Relaxed structures from a DFT study of these cases:
- a 2-atom Pt cluster on Rh(111)
- a single Pt adatom on Rh(111)
- a 3-atom Pt cluster on Rh(111)
- a 4-atom Pt cluster on Rh(111)
- a 5-atom Pt cluster on Rh(111)
- a 6-atom Pt cluster on Rh(111)

They can include metastable forms and reference structures, such as a clean host or a free molecule. Learned potentials proposed many of the starting structures, and made any amorphous part.

A slab (Pt3Rh64), relaxed in PBEsol with the first 32 atoms held:
67
Lattice="10.692 0 0 5.346 9.2596 0 0 0 25.047" pbc="T T F"
Rh 1.336 0.772 1.996
Rh 4.01 0.772 1.996
Rh 6.682 0.772 1.996
Rh 9.356 0.772 1.996
Rh 2.673 3.087 1.996
Rh 5.346 3.087 1.996
Rh 8.019 3.087 1.996
Rh 10.692 3.087 1.996
Rh 4.01 5.401 1.996
Rh 6.682 5.401 1.996
Rh 9.356 5.401 1.996
Rh 12.028 5.401 1.996
Rh 5.346 7.716 1.996
Rh 8.019 7.716 1.996
Rh 10.692 7.716 1.996
Rh 13.365 7.716 1.996
Rh 2.673 1.543 4.178
Rh 5.346 1.543 4.178
Rh 8.019 1.543 4.178
Rh 10.692 1.543 4.178
Rh 4.01 3.858 4.178
Rh 6.682 3.858 4.178
Rh 9.356 3.858 4.178
Rh 12.028 3.858 4.178
Rh 5.346 6.173 4.178
Rh 8.019 6.173 4.178
Rh 10.692 6.173 4.178
Rh 13.365 6.173 4.178
Rh 6.682 8.488 4.178
Rh 9.356 8.488 4.178
Rh 12.028 8.488 4.178
Rh 14.702 8.488 4.178
Rh 5.35 0 6.315
Rh 8.028 -0.001 6.326
Rh 1.34 2.306 6.319
Rh 4.012 2.313 6.316
Rh 6.692 2.315 6.331
Rh 9.365 2.314 6.338
Rh 2.678 4.635 6.321
Rh 5.354 4.635 6.33
Rh 8.014 4.629 6.317
Rh 10.689 4.627 6.328
Rh 4.021 6.944 6.335
Rh 6.68 6.944 6.315
Rh 9.35 6.937 6.344
Rh 12.034 6.944 6.327
Rh 5.35 9.25 6.341
Rh 8.017 9.249 6.333
Rh 1.332 0.8 8.48
Rh 4.015 0.785 8.463
Rh 6.684 0.77 8.468
Rh 9.364 0.752 8.491
Rh 2.661 3.091 8.466
Rh 5.338 3.072 8.465
Rh 8.011 3.051 8.499
Rh 6.671 5.349 8.455
Rh 4.001 5.388 8.474
Rh 9.377 5.438 8.477
Rh 12.049 5.406 8.478
Rh 10.713 7.729 8.468
Rh 13.374 7.715 8.475
Rh 8.062 7.769 8.487
Rh 10.69 3.093 8.558
Rh 5.336 7.728 8.556
Pt 9.182 3.998 10.502
Pt 6.904 6.769 10.461
Pt 8.031 5.405 12.133

A slab (Pt3Rh64, net moment 1.6 μB), relaxed in r2SCAN+rVV10 with the first 32 atoms held:
67
Lattice="10.7147 0 0 5.3573 9.2792 0 0 0 25.1" pbc="T T F"
Rh 1.339 0.774 2
Rh 4.019 0.774 2
Rh 6.696 0.774 2
Rh 9.376 0.774 2
Rh 2.679 3.093 2
Rh 5.357 3.093 2
Rh 8.036 3.093 2
Rh 10.715 3.093 2
Rh 4.019 5.412 2
Rh 6.696 5.412 2
Rh 9.376 5.412 2
Rh 12.054 5.412 2
Rh 5.357 7.732 2
Rh 8.036 7.732 2
Rh 10.715 7.732 2
Rh 13.393 7.732 2
Rh 2.679 1.546 4.187
Rh 5.357 1.546 4.187
Rh 8.036 1.546 4.187
Rh 10.715 1.546 4.187
Rh 4.019 3.866 4.187
Rh 6.696 3.866 4.187
Rh 9.376 3.866 4.187
Rh 12.054 3.866 4.187
Rh 5.357 6.186 4.187
Rh 8.036 6.186 4.187
Rh 10.715 6.186 4.187
Rh 13.393 6.186 4.187
Rh 6.696 8.506 4.187
Rh 9.376 8.506 4.187
Rh 12.054 8.506 4.187
Rh 14.733 8.506 4.187
Rh 8.042 0.002 6.34
Rh 4.016 2.313 6.342
Rh 6.702 2.323 6.34
Rh 9.384 2.325 6.347
Rh 12.051 2.32 6.348
Rh 5.362 4.642 6.334
Rh 10.714 4.637 6.348
Rh 4.023 6.962 6.334
Rh 9.37 6.954 6.329
Rh 12.047 6.961 6.342
Rh 8.029 9.277 6.329
Rh 0.012 0.01 6.354
Rh 8.05 4.644 6.353
Rh 13.381 4.632 6.37
Rh 6.713 6.969 6.353
Rh 10.699 9.27 6.373
Rh 1.309 0.763 8.526
Rh 4.069 0.817 8.497
Rh 6.729 0.792 8.502
Rh 9.38 0.776 8.498
Rh 2.695 3.113 8.546
Rh 5.375 3.118 8.498
Rh 8.041 3.096 8.498
Rh 10.721 3.097 8.531
Rh 4.025 5.417 8.497
Rh 6.695 5.415 8.493
Rh 9.351 5.391 8.526
Rh 12.08 5.417 8.545
Rh 5.359 7.73 8.493
Rh 8.013 7.719 8.514
Rh 13.424 7.736 8.498
Rh 10.778 7.755 8.497
Pt 2.63 1.372 10.578
Pt 10.539 6.231 10.578
Pt 9.313 8.47 10.582

A slab (Pt3Rh64), relaxed in RPBE with the first 32 atoms held:
67
Lattice="10.9002 0 0 5.4501 9.4399 0 0 0 25.5347" pbc="T T F"
Rh 1.362 0.787 2.035
Rh 4.088 0.787 2.035
Rh 6.812 0.787 2.035
Rh 9.538 0.787 2.035
Rh 2.725 3.147 2.035
Rh 5.45 3.147 2.035
Rh 8.175 3.147 2.035
Rh 10.9 3.147 2.035
Rh 4.088 5.506 2.035
Rh 6.812 5.506 2.035
Rh 9.538 5.506 2.035
Rh 12.262 5.506 2.035
Rh 5.45 7.866 2.035
Rh 8.175 7.866 2.035
Rh 10.9 7.866 2.035
Rh 13.625 7.866 2.035
Rh 2.725 1.573 4.259
Rh 5.45 1.573 4.259
Rh 8.175 1.573 4.259
Rh 10.9 1.573 4.259
Rh 4.088 3.933 4.259
Rh 6.812 3.933 4.259
Rh 9.538 3.933 4.259
Rh 12.262 3.933 4.259
Rh 5.45 6.293 4.259
Rh 8.175 6.293 4.259
Rh 10.9 6.293 4.259
Rh 13.625 6.293 4.259
Rh 6.812 8.653 4.259
Rh 9.538 8.653 4.259
Rh 12.262 8.653 4.259
Rh 14.988 8.653 4.259
Rh 8.181 0.001 6.437
Rh 4.084 2.35 6.448
Rh 6.817 2.364 6.437
Rh 9.547 2.365 6.444
Rh 5.455 4.723 6.432
Rh 4.092 7.082 6.432
Rh 9.533 7.075 6.435
Rh 12.253 7.081 6.448
Rh 8.168 9.438 6.435
Rh 0.015 0.011 6.457
Rh 12.26 2.359 6.451
Rh 8.192 4.727 6.457
Rh 10.898 4.718 6.451
Rh 13.61 4.711 6.474
Rh 6.832 7.091 6.456
Rh 10.881 9.428 6.482
Rh 4.139 0.831 8.648
Rh 6.85 0.808 8.631
Rh 9.541 0.789 8.629
Rh 8.179 3.148 8.629
Rh 5.471 3.173 8.626
Rh 4.094 5.51 8.626
Rh 6.808 5.508 8.623
Rh 5.449 7.862 8.623
Rh 10.965 7.889 8.647
Rh 13.659 7.871 8.626
Rh 1.332 0.778 8.672
Rh 10.903 3.148 8.658
Rh 2.74 3.164 8.686
Rh 9.515 5.484 8.672
Rh 12.286 5.51 8.686
Rh 8.15 7.852 8.654
Pt 2.674 1.387 10.767
Pt 10.713 6.342 10.767
Pt 9.454 8.605 10.764

A slab (Pt3Rh64, net moment 0.2 μB), relaxed in r2SCAN+rVV10 with the first 32 atoms held:
67
Lattice="10.7147 0 0 5.3573 9.2792 0 0 0 25.1" pbc="T T F"
Rh 1.339 0.774 2
Rh 4.019 0.774 2
Rh 6.696 0.774 2
Rh 9.376 0.774 2
Rh 2.679 3.093 2
Rh 5.357 3.093 2
Rh 8.036 3.093 2
Rh 10.715 3.093 2
Rh 4.019 5.412 2
Rh 6.696 5.412 2
Rh 9.376 5.412 2
Rh 12.054 5.412 2
Rh 5.357 7.732 2
Rh 8.036 7.732 2
Rh 10.715 7.732 2
Rh 13.393 7.732 2
Rh 2.679 1.546 4.187
Rh 5.357 1.546 4.187
Rh 8.036 1.546 4.187
Rh 10.715 1.546 4.187
Rh 4.019 3.866 4.187
Rh 6.696 3.866 4.187
Rh 9.376 3.866 4.187
Rh 12.054 3.866 4.187
Rh 5.357 6.186 4.187
Rh 8.036 6.186 4.187
Rh 10.715 6.186 4.187
Rh 13.393 6.186 4.187
Rh 6.696 8.506 4.187
Rh 9.376 8.506 4.187
Rh 12.054 8.506 4.187
Rh 14.733 8.506 4.187
Rh 2.674 0 6.344
Rh 5.349 0.001 6.345
Rh 8.031 0.002 6.34
Rh 4.026 2.314 6.325
Rh 6.691 2.325 6.345
Rh 9.374 2.322 6.338
Rh 5.354 4.642 6.344
Rh 8.031 4.643 6.345
Rh 10.714 4.639 6.347
Rh 6.698 6.958 6.349
Rh 9.369 6.96 6.345
Rh 12.05 6.958 6.338
Rh 14.734 6.964 6.333
Rh 16.068 9.275 6.333
Rh 1.347 2.314 6.352
Rh 2.686 4.635 6.352
Rh 4.027 0.746 8.521
Rh 6.689 0.777 8.492
Rh 9.377 0.773 8.497
Rh 2.635 3.117 8.47
Rh 5.385 3.098 8.521
Rh 8.031 3.09 8.496
Rh 10.689 3.098 8.506
Rh 6.699 5.422 8.519
Rh 9.37 5.415 8.502
Rh 12.036 5.431 8.506
Rh 5.352 7.735 8.497
Rh 8.028 7.725 8.519
Rh 10.715 7.737 8.496
Rh 13.394 7.731 8.496
Rh 1.316 0.771 8.559
Rh 4.008 5.433 8.56
Pt 2.752 1.527 10.555
Pt 4.071 3.811 10.555
Pt 3.531 2.6 12.633

A slab (Pt3Rh64), relaxed in RPBE with the first 32 atoms held:
67
Lattice="10.9002 0 0 5.4501 9.4399 0 0 0 25.5347" pbc="T T F"
Rh 1.362 0.787 2.035
Rh 4.088 0.787 2.035
Rh 6.812 0.787 2.035
Rh 9.538 0.787 2.035
Rh 2.725 3.147 2.035
Rh 5.45 3.147 2.035
Rh 8.175 3.147 2.035
Rh 10.9 3.147 2.035
Rh 4.088 5.506 2.035
Rh 6.812 5.506 2.035
Rh 9.538 5.506 2.035
Rh 12.262 5.506 2.035
Rh 5.45 7.866 2.035
Rh 8.175 7.866 2.035
Rh 10.9 7.866 2.035
Rh 13.625 7.866 2.035
Rh 2.725 1.573 4.259
Rh 5.45 1.573 4.259
Rh 8.175 1.573 4.259
Rh 10.9 1.573 4.259
Rh 4.088 3.933 4.259
Rh 6.812 3.933 4.259
Rh 9.538 3.933 4.259
Rh 12.262 3.933 4.259
Rh 5.45 6.293 4.259
Rh 8.175 6.293 4.259
Rh 10.9 6.293 4.259
Rh 13.625 6.293 4.259
Rh 6.812 8.653 4.259
Rh 9.538 8.653 4.259
Rh 12.262 8.653 4.259
Rh 14.988 8.653 4.259
Rh 2.724 0 6.448
Rh 5.445 0.002 6.446
Rh 8.175 0.002 6.435
Rh 4.099 2.355 6.431
Rh 6.81 2.366 6.445
Rh 9.539 2.362 6.436
Rh 5.451 4.724 6.448
Rh 8.173 4.725 6.444
Rh 10.903 4.72 6.444
Rh 4.093 7.083 6.437
Rh 6.818 7.079 6.448
Rh 9.534 7.082 6.445
Rh 12.263 7.08 6.436
Rh 5.451 9.436 6.437
Rh 1.372 2.353 6.46
Rh 2.738 4.718 6.459
Rh 6.809 0.79 8.624
Rh 9.541 0.787 8.626
Rh 8.174 3.144 8.628
Rh 2.683 3.173 8.61
Rh 10.872 3.155 8.638
Rh 9.536 5.509 8.631
Rh 12.243 5.53 8.638
Rh 5.449 7.87 8.631
Rh 10.903 7.871 8.628
Rh 13.628 7.866 8.626
Rh 1.344 0.789 8.705
Rh 4.102 0.76 8.659
Rh 5.482 3.151 8.66
Rh 4.078 5.525 8.704
Rh 6.82 5.517 8.652
Rh 8.172 7.859 8.652
Pt 2.794 1.556 10.724
Pt 4.138 3.886 10.724
Pt 3.539 2.679 12.839

A slab (Pt4Rh64), relaxed in PBEsol with the first 32 atoms held:
68
Lattice="10.692 0 0 5.346 9.2596 0 0 0 25.047" pbc="T T F"
Rh 1.336 0.772 1.996
Rh 4.01 0.772 1.996
Rh 6.682 0.772 1.996
Rh 9.356 0.772 1.996
Rh 2.673 3.087 1.996
Rh 5.346 3.087 1.996
Rh 8.019 3.087 1.996
Rh 10.692 3.087 1.996
Rh 4.01 5.401 1.996
Rh 6.682 5.401 1.996
Rh 9.356 5.401 1.996
Rh 12.028 5.401 1.996
Rh 5.346 7.716 1.996
Rh 8.019 7.716 1.996
Rh 10.692 7.716 1.996
Rh 13.365 7.716 1.996
Rh 2.673 1.543 4.178
Rh 5.346 1.543 4.178
Rh 8.019 1.543 4.178
Rh 10.692 1.543 4.178
Rh 4.01 3.858 4.178
Rh 6.682 3.858 4.178
Rh 9.356 3.858 4.178
Rh 12.028 3.858 4.178
Rh 5.346 6.173 4.178
Rh 8.019 6.173 4.178
Rh 10.692 6.173 4.178
Rh 13.365 6.173 4.178
Rh 6.682 8.488 4.178
Rh 9.356 8.488 4.178
Rh 12.028 8.488 4.178
Rh 14.702 8.488 4.178
Rh 2.672 0.003 6.327
Rh 5.354 0.007 6.337
Rh 8.02 0 6.319
Rh 1.333 2.309 6.334
Rh 4.01 2.304 6.344
Rh 6.688 2.304 6.341
Rh 9.352 2.305 6.345
Rh 2.675 4.624 6.324
Rh 5.343 4.625 6.319
Rh 8.018 4.628 6.321
Rh 10.692 4.623 6.322
Rh 9.356 6.946 6.322
Rh 14.697 6.948 6.332
Rh 6.685 6.953 6.339
Rh 10.686 0.001 6.351
Rh 12.029 6.956 6.353
Rh 1.349 0.769 8.501
Rh 3.991 0.806 8.503
Rh 6.652 0.804 8.474
Rh 9.403 0.796 8.492
Rh 2.672 3.087 8.474
Rh 5.34 3.102 8.48
Rh 8.017 3.137 8.508
Rh 10.7 3.095 8.487
Rh 4.017 5.383 8.479
Rh 6.68 5.405 8.467
Rh 9.347 5.385 8.469
Rh 12.031 5.37 8.476
Rh 13.367 7.649 8.483
Rh 5.362 7.693 8.526
Rh 8.007 7.7 8.514
Rh 10.684 7.654 8.483
Pt 8.021 1.577 10.541
Pt 9.45 8.576 10.537
Pt 14.616 8.504 10.562
Pt 11.992 8.568 10.598

A slab (Pt4Rh64), relaxed in PBEsol with the first 32 atoms held:
68
Lattice="10.692 0 0 5.346 9.2596 0 0 0 25.047" pbc="T T F"
Rh 1.336 0.772 1.996
Rh 4.01 0.772 1.996
Rh 6.682 0.772 1.996
Rh 9.356 0.772 1.996
Rh 2.673 3.087 1.996
Rh 5.346 3.087 1.996
Rh 8.019 3.087 1.996
Rh 10.692 3.087 1.996
Rh 4.01 5.401 1.996
Rh 6.682 5.401 1.996
Rh 9.356 5.401 1.996
Rh 12.028 5.401 1.996
Rh 5.346 7.716 1.996
Rh 8.019 7.716 1.996
Rh 10.692 7.716 1.996
Rh 13.365 7.716 1.996
Rh 2.673 1.543 4.178
Rh 5.346 1.543 4.178
Rh 8.019 1.543 4.178
Rh 10.692 1.543 4.178
Rh 4.01 3.858 4.178
Rh 6.682 3.858 4.178
Rh 9.356 3.858 4.178
Rh 12.028 3.858 4.178
Rh 5.346 6.173 4.178
Rh 8.019 6.173 4.178
Rh 10.692 6.173 4.178
Rh 13.365 6.173 4.178
Rh 6.682 8.488 4.178
Rh 9.356 8.488 4.178
Rh 12.028 8.488 4.178
Rh 14.702 8.488 4.178
Rh 2.662 0.005 6.341
Rh 1.335 2.314 6.335
Rh 4.003 2.317 6.322
Rh 6.679 2.318 6.318
Rh 9.359 2.307 6.331
Rh 5.332 4.638 6.339
Rh 8.018 4.635 6.328
Rh 10.694 4.622 6.342
Rh 4.016 6.943 6.325
Rh 9.352 6.945 6.323
Rh 12.036 6.948 6.318
Rh 6.67 6.955 6.341
Rh 10.688 9.249 6.336
Rh 5.355 9.256 6.322
Rh 13.383 9.252 6.349
Rh 13.363 4.634 6.351
Rh 1.371 0.757 8.504
Rh 4.01 0.773 8.469
Rh 6.654 0.794 8.469
Rh 9.308 0.809 8.48
Rh 2.683 3.074 8.493
Rh 5.341 3.087 8.469
Rh 7.999 3.107 8.47
Rh 10.676 3.089 8.534
Rh 4.029 5.381 8.541
Rh 6.684 5.399 8.469
Rh 9.333 5.389 8.515
Rh 12.033 5.355 8.479
Rh 5.37 7.693 8.501
Rh 8.016 7.712 8.481
Rh 10.664 7.742 8.492
Rh 13.321 7.745 8.457
Pt 10.782 6.218 10.522
Pt 10.747 1.367 10.552
Pt 13.367 6.356 10.589
Pt 14.777 8.449 10.565

A slab (Pt4Rh64), relaxed in PBEsol with the first 32 atoms held:
68
Lattice="10.692 0 0 5.346 9.2596 0 0 0 25.047" pbc="T T F"
Rh 1.336 0.772 1.996
Rh 4.01 0.772 1.996
Rh 6.682 0.772 1.996
Rh 9.356 0.772 1.996
Rh 2.673 3.087 1.996
Rh 5.346 3.087 1.996
Rh 8.019 3.087 1.996
Rh 10.692 3.087 1.996
Rh 4.01 5.401 1.996
Rh 6.682 5.401 1.996
Rh 9.356 5.401 1.996
Rh 12.028 5.401 1.996
Rh 5.346 7.716 1.996
Rh 8.019 7.716 1.996
Rh 10.692 7.716 1.996
Rh 13.365 7.716 1.996
Rh 2.673 1.543 4.178
Rh 5.346 1.543 4.178
Rh 8.019 1.543 4.178
Rh 10.692 1.543 4.178
Rh 4.01 3.858 4.178
Rh 6.682 3.858 4.178
Rh 9.356 3.858 4.178
Rh 12.028 3.858 4.178
Rh 5.346 6.173 4.178
Rh 8.019 6.173 4.178
Rh 10.692 6.173 4.178
Rh 13.365 6.173 4.178
Rh 6.682 8.488 4.178
Rh 9.356 8.488 4.178
Rh 12.028 8.488 4.178
Rh 14.702 8.488 4.178
Rh 5.344 0.005 6.342
Rh 8.023 0.005 6.342
Rh 4.013 2.31 6.342
Rh 6.684 2.315 6.309
Rh 9.354 2.31 6.342
Rh 12.03 2.32 6.324
Rh 2.676 4.629 6.332
Rh 5.353 4.631 6.342
Rh 8.014 4.631 6.342
Rh 10.692 4.629 6.332
Rh 9.36 6.943 6.324
Rh 12.03 6.947 6.332
Rh 14.699 6.943 6.325
Rh 6.683 6.95 6.317
Rh 5.351 9.257 6.317
Rh 8.016 9.257 6.317
Rh 6.684 0.72 8.455
Rh 1.338 0.77 8.468
Rh 3.994 0.762 8.542
Rh 9.374 0.763 8.541
Rh 2.656 3.09 8.488
Rh 5.302 3.113 8.455
Rh 8.066 3.114 8.455
Rh 10.712 3.09 8.488
Rh 3.999 5.416 8.488
Rh 6.684 5.422 8.541
Rh 9.368 5.417 8.488
Rh 12.03 5.402 8.475
Rh 5.349 7.718 8.469
Rh 8.018 7.718 8.468
Rh 10.686 7.7 8.488
Rh 13.373 7.7 8.488
Pt 5.327 1.532 10.548
Pt 8.04 1.531 10.548
Pt 6.683 3.882 10.548
Pt 6.684 2.316 12.563

A slab (Pt4Rh64), relaxed in PBEsol with the first 32 atoms held:
68
Lattice="10.692 0 0 5.346 9.2596 0 0 0 25.047" pbc="T T F"
Rh 1.336 0.772 1.996
Rh 4.01 0.772 1.996
Rh 6.682 0.772 1.996
Rh 9.356 0.772 1.996
Rh 2.673 3.087 1.996
Rh 5.346 3.087 1.996
Rh 8.019 3.087 1.996
Rh 10.692 3.087 1.996
Rh 4.01 5.401 1.996
Rh 6.682 5.401 1.996
Rh 9.356 5.401 1.996
Rh 12.028 5.401 1.996
Rh 5.346 7.716 1.996
Rh 8.019 7.716 1.996
Rh 10.692 7.716 1.996
Rh 13.365 7.716 1.996
Rh 2.673 1.543 4.178
Rh 5.346 1.543 4.178
Rh 8.019 1.543 4.178
Rh 10.692 1.543 4.178
Rh 4.01 3.858 4.178
Rh 6.682 3.858 4.178
Rh 9.356 3.858 4.178
Rh 12.028 3.858 4.178
Rh 5.346 6.173 4.178
Rh 8.019 6.173 4.178
Rh 10.692 6.173 4.178
Rh 13.365 6.173 4.178
Rh 6.682 8.488 4.178
Rh 9.356 8.488 4.178
Rh 12.028 8.488 4.178
Rh 14.702 8.488 4.178
Rh 1.336 2.306 6.322
Rh 4.009 2.316 6.315
Rh 6.689 2.311 6.321
Rh 9.363 2.313 6.338
Rh 2.68 4.637 6.322
Rh 5.353 4.638 6.332
Rh 8.025 4.629 6.344
Rh 10.704 4.625 6.322
Rh 4.019 6.949 6.343
Rh 6.68 6.947 6.318
Rh 9.36 6.941 6.345
Rh 12.035 6.941 6.338
Rh 8.016 9.25 6.331
Rh 5.347 9.251 6.343
Rh 10.699 9.258 6.32
Rh 13.375 9.255 6.331
Rh 9.338 5.413 8.442
Rh 1.338 0.792 8.477
Rh 4.013 0.79 8.461
Rh 6.68 0.774 8.468
Rh 9.361 0.758 8.5
Rh 7.989 3.043 8.502
Rh 2.654 3.098 8.463
Rh 5.333 3.076 8.462
Rh 10.698 3.061 8.532
Rh 3.994 5.391 8.476
Rh 6.656 5.354 8.476
Rh 12.053 5.411 8.533
Rh 13.381 7.719 8.499
Rh 8.046 7.765 8.476
Rh 10.715 7.766 8.502
Rh 5.333 7.725 8.562
Pt 9.277 3.905 10.516
Pt 10.613 6.221 10.517
Pt 6.904 6.817 10.484
Pt 8.605 5.835 12.013

A slab (Pt4Rh64, net moment 1.8 μB), relaxed in r2SCAN+rVV10 with the first 32 atoms held:
68
Lattice="10.7147 0 0 5.3573 9.2792 0 0 0 25.1" pbc="T T F"
Rh 1.339 0.774 2
Rh 4.019 0.774 2
Rh 6.696 0.774 2
Rh 9.376 0.774 2
Rh 2.679 3.093 2
Rh 5.357 3.093 2
Rh 8.036 3.093 2
Rh 10.715 3.093 2
Rh 4.019 5.412 2
Rh 6.696 5.412 2
Rh 9.376 5.412 2
Rh 12.054 5.412 2
Rh 5.357 7.732 2
Rh 8.036 7.732 2
Rh 10.715 7.732 2
Rh 13.393 7.732 2
Rh 2.679 1.546 4.187
Rh 5.357 1.546 4.187
Rh 8.036 1.546 4.187
Rh 10.715 1.546 4.187
Rh 4.019 3.866 4.187
Rh 6.696 3.866 4.187
Rh 9.376 3.866 4.187
Rh 12.054 3.866 4.187
Rh 5.357 6.186 4.187
Rh 8.036 6.186 4.187
Rh 10.715 6.186 4.187
Rh 13.393 6.186 4.187
Rh 6.696 8.506 4.187
Rh 9.376 8.506 4.187
Rh 12.054 8.506 4.187
Rh 14.733 8.506 4.187
Rh 2.677 0.003 6.339
Rh 5.368 0.007 6.349
Rh 8.037 0.001 6.328
Rh 2.68 4.633 6.342
Rh 5.354 4.634 6.337
Rh 8.036 4.637 6.337
Rh 10.715 4.632 6.341
Rh 9.377 6.96 6.335
Rh 14.727 6.962 6.345
Rh 10.707 0.001 6.367
Rh 1.335 2.314 6.353
Rh 4.019 2.308 6.362
Rh 6.702 2.307 6.356
Rh 9.371 2.307 6.361
Rh 6.7 6.968 6.358
Rh 12.054 6.972 6.372
Rh 1.35 0.768 8.528
Rh 4.001 0.805 8.523
Rh 6.666 0.804 8.496
Rh 9.422 0.798 8.514
Rh 2.678 3.092 8.503
Rh 5.351 3.106 8.508
Rh 8.033 3.146 8.528
Rh 10.721 3.1 8.516
Rh 4.026 5.394 8.507
Rh 6.694 5.416 8.496
Rh 9.365 5.397 8.497
Rh 12.056 5.383 8.505
Rh 5.376 7.705 8.546
Rh 8.024 7.716 8.537
Rh 10.703 7.668 8.502
Rh 13.397 7.664 8.501
Pt 8.035 1.587 10.567
Pt 14.651 8.521 10.59
Pt 9.469 8.6 10.567
Pt 12.018 8.574 10.625

A slab (Pt4Rh64), relaxed in RPBE with the first 32 atoms held:
68
Lattice="10.9002 0 0 5.4501 9.4399 0 0 0 25.5347" pbc="T T F"
Rh 1.362 0.787 2.035
Rh 4.088 0.787 2.035
Rh 6.812 0.787 2.035
Rh 9.538 0.787 2.035
Rh 2.725 3.147 2.035
Rh 5.45 3.147 2.035
Rh 8.175 3.147 2.035
Rh 10.9 3.147 2.035
Rh 4.088 5.506 2.035
Rh 6.812 5.506 2.035
Rh 9.538 5.506 2.035
Rh 12.262 5.506 2.035
Rh 5.45 7.866 2.035
Rh 8.175 7.866 2.035
Rh 10.9 7.866 2.035
Rh 13.625 7.866 2.035
Rh 2.725 1.573 4.259
Rh 5.45 1.573 4.259
Rh 8.175 1.573 4.259
Rh 10.9 1.573 4.259
Rh 4.088 3.933 4.259
Rh 6.812 3.933 4.259
Rh 9.538 3.933 4.259
Rh 12.262 3.933 4.259
Rh 5.45 6.293 4.259
Rh 8.175 6.293 4.259
Rh 10.9 6.293 4.259
Rh 13.625 6.293 4.259
Rh 6.812 8.653 4.259
Rh 9.538 8.653 4.259
Rh 12.262 8.653 4.259
Rh 14.988 8.653 4.259
Rh 2.725 0.002 6.443
Rh 8.176 0 6.436
Rh 1.359 2.353 6.45
Rh 2.727 4.714 6.439
Rh 5.447 4.714 6.434
Rh 8.175 4.716 6.438
Rh 10.901 4.713 6.438
Rh 9.54 7.082 6.439
Rh 5.461 0.007 6.457
Rh 10.891 0.002 6.472
Rh 4.088 2.345 6.464
Rh 6.818 2.345 6.46
Rh 9.533 2.346 6.466
Rh 6.815 7.09 6.46
Rh 12.263 7.095 6.478
Rh 14.981 7.084 6.451
Rh 6.783 0.821 8.641
Rh 2.724 3.146 8.633
Rh 5.442 3.162 8.637
Rh 10.91 3.156 8.644
Rh 4.095 5.485 8.635
Rh 6.81 5.51 8.625
Rh 9.528 5.487 8.625
Rh 12.265 5.473 8.633
Rh 1.375 0.784 8.656
Rh 4.068 0.818 8.668
Rh 9.586 0.811 8.661
Rh 8.173 3.199 8.671
Rh 5.466 7.841 8.69
Rh 8.164 7.85 8.677
Rh 10.89 7.801 8.651
Rh 13.628 7.797 8.65
Pt 8.183 1.616 10.754
Pt 9.634 8.746 10.754
Pt 12.223 8.74 10.811
Pt 14.896 8.666 10.779

A slab (Pt4Rh64, net moment 0.7 μB), relaxed in r2SCAN+rVV10 with the first 32 atoms held:
68
Lattice="10.7147 0 0 5.3573 9.2792 0 0 0 25.1" pbc="T T F"
Rh 1.339 0.774 2
Rh 4.019 0.774 2
Rh 6.696 0.774 2
Rh 9.376 0.774 2
Rh 2.679 3.093 2
Rh 5.357 3.093 2
Rh 8.036 3.093 2
Rh 10.715 3.093 2
Rh 4.019 5.412 2
Rh 6.696 5.412 2
Rh 9.376 5.412 2
Rh 12.054 5.412 2
Rh 5.357 7.732 2
Rh 8.036 7.732 2
Rh 10.715 7.732 2
Rh 13.393 7.732 2
Rh 2.679 1.546 4.187
Rh 5.357 1.546 4.187
Rh 8.036 1.546 4.187
Rh 10.715 1.546 4.187
Rh 4.019 3.866 4.187
Rh 6.696 3.866 4.187
Rh 9.376 3.866 4.187
Rh 12.054 3.866 4.187
Rh 5.357 6.186 4.187
Rh 8.036 6.186 4.187
Rh 10.715 6.186 4.187
Rh 13.393 6.186 4.187
Rh 6.696 8.506 4.187
Rh 9.376 8.506 4.187
Rh 12.054 8.506 4.187
Rh 14.733 8.506 4.187
Rh 6.696 2.319 6.319
Rh 12.054 2.324 6.342
Rh 6.696 6.965 6.332
Rh 9.379 6.957 6.342
Rh 14.728 6.957 6.342
Rh 5.362 9.276 6.332
Rh 8.031 9.276 6.332
Rh 5.355 0.006 6.356
Rh 8.038 0.005 6.356
Rh 4.022 2.315 6.356
Rh 9.371 2.315 6.356
Rh 2.68 4.638 6.351
Rh 5.363 4.638 6.356
Rh 8.03 4.638 6.356
Rh 10.712 4.638 6.351
Rh 12.054 6.961 6.351
Rh 6.696 0.72 8.476
Rh 1.339 0.77 8.498
Rh 2.661 3.093 8.516
Rh 5.311 3.119 8.475
Rh 8.082 3.119 8.475
Rh 10.732 3.093 8.516
Rh 4.009 5.427 8.516
Rh 9.384 5.427 8.516
Rh 12.054 5.413 8.507
Rh 5.359 7.734 8.498
Rh 8.033 7.734 8.498
Rh 10.706 7.717 8.516
Rh 13.401 7.717 8.516
Rh 3.998 0.761 8.565
Rh 9.395 0.761 8.565
Rh 6.696 5.436 8.565
Pt 5.341 1.537 10.581
Pt 8.051 1.537 10.581
Pt 6.696 3.884 10.581
Pt 6.696 2.32 12.608
